Calculated properties

At the r²SCAN+rVV10 level, a free-standing (110) film of 10 cation layers cut from rock salt (Fm-3m) MgO (2×2 cell, with 1 H2O taken up on each face per 50 Å² cell) (remark: not checked against measurements) shows a surface stress f$_{xx}$ (x along the 5.92 Å cell edge, tensile > 0) of -3.55 N/m, a surface stress perpendicular to the 5.92 Å cell edge (tensile positive) of 2.59 N/m and an absolute off-diagonal component of the surface stress tensor, with one axis along the 5.92 Å cell edge of 0.00 N/m.